Task: estimate the LDA result for a two-dimensional crystal of ordered W0.5Mo0.5Te2.
Answer: electron affinity χ 4.0 eV

Q: What does PBEsol give for Bi2O2Se(101) surface (space group I4/mmm) (3.7 Å film)?
A: The valence band maximum below the vacuum level is 5.2 eV.
In the lab, Bi2O2Se (I4/mmm) shows an ionisation energy of 5.1 eV (n-type, valence band level).

Task: estimate the PET-MAD-S 1.6 (machine-learned potential) result for Pb2SnSe2Te (space group Imm2).
Answer: mean atomic volume 31 Å³/atom

Task: estimate the PBEsol result for the (11-20) surface of Mg3P2 (space group P-3m1) (12.4 Å film).
Answer: surface energy σ 1.0 J/m²